Calculated properties

We ran r²SCAN shifted to the HSE06 gap on Cs3Er(PO4)2 (P-3m1, no. 164) (remark: 4f levels left out) and found that its threshold energy for direct absorption of 1 per micrometer is 7.17 eV, its calculated energy difference ΔE (absorption onset minus band gap) is 0.51 eV, its threshold energy for direct absorption of 10 per micrometer is 7.55 eV, its direct optical absorption coefficient α at λ = 589 nm is 0.00 per μm and its theoretical maximum power conversion efficiency of a 0.5 μm thick solar cell from direct absorption is 0.0 %.
When C10H9ClN2O4 (Pc, no. 7) is calculated with r²SCAN+rVV10 shifted to the HSE06 gap, the threshold energy for direct absorption of 1 per micrometer is 3.80 eV, the calculated energy difference ΔE (absorption onset minus band gap) is 0.08 eV, the threshold energy for direct absorption of 10 per micrometer is 3.84 eV, the direct optical absorption coefficient α at λ = 589 nm is 0.00 per μm and the theoretical maximum power conversion efficiency of a 0.5 μm thick solar cell from direct absorption is 0.3 %.
When BiAuF6 (P41212, no. 92) is calculated with r²SCAN shifted to the HSE06 gap, the threshold energy for direct absorption of 1 per micrometer is 3.04 eV, the calculated energy difference ΔE (absorption onset minus band gap) is 0.07 eV, the threshold energy for direct absorption of 10 per micrometer is 5.54 eV, the direct optical absorption coefficient α at λ = 589 nm is 0.00 per μm and the theoretical maximum power conversion efficiency of a 0.5 μm thick solar cell from direct absorption is 4.0 %.
When YbAl2Cl8 (I41/acd, no. 142) is calculated with r²SCAN+rVV10 shifted to the HSE06 gap, the threshold energy for direct absorption of 1 per micrometer is 4.62 eV, the calculated energy difference ΔE (absorption onset minus band gap) is 0.76 eV, the threshold energy for direct absorption of 10 per micrometer is 4.92 eV, the direct optical absorption coefficient α at λ = 589 nm is 0.00 per μm and the theoretical maximum power conversion efficiency of a 0.5 μm thick solar cell from direct absorption is 0.0 %.